Computed values

DFT-LDA predicts that Cd₂SeSO₈ in Pm, No. 6 has a V/N of 12 Å³ per atom. Stillinger-Weber (force field) gives CdHg₄S₅ in R3m, No. 160 a V/N of 25 Å³ per atom. DFT (PBEsol) gives FePd₂Ni₄ in C2/m, No. 12 a V/N of 12 Å³ per atom. DFT (PBE) predicts that Ni₃PdPt₂Si₃ in Amm2, No. 38 has a V/N of 13 Å³ per atom.